Computed values

formula  space group  method  remark  most imaginary phonon frequency [cm-1]  highest phonon frequency [cm-1]
tetragonal LaCu2Sn2  P4/nmm, no. 129  r2SCAN  has imaginary modes  -18  213